Computed values

compound; symmetry; case; theory; theoretical smallest direct gap [eV]; measured
AgInGeO₄; I4̄, tetragonal; -; DD-RSH-CAM; 4.396; -
AgInSeTe; I2₁2₁2₁, orthorhombic; -; r²SCANh; 0.959; -
ZrO₂; P4₂/nmc, tetragonal; under +1.5% shear between [100] and [001]; HSE06; 5.806; ZrO2 (tetragonal, P42/nmc): smallest direct gap = 5.87 eV (film, nanostructure, 5 nm layers in Al2O3 nanolaminate, Al2O3 absorption subtracted, optical transmission and reflection)
Mg2V2O7; P-1; +0.8% uniaxial strain along [100]; r2SCAN; 3.118; -